DFT results

cubic YSe (100) grown on tetragonal BaWO₄ (001); r2SCAN+rVV10 (remark: this method failed a lab check: work of separation); work of separation: 0.98 J/m²
I-42d AgInS2(110) on F-43m BeTe(110); r2SCAN+rVV10; work of separation: 1.26 J/m²; shortest distance across: 2.04 Å; interface dipole: 0.10 eV